r²SCAN predicts that AgAu₃ (space group Cmmm, no. 65) has an avg. Bader charge (Ag) of 0.26 e and an avg. Bader charge (Au) of -0.09 e.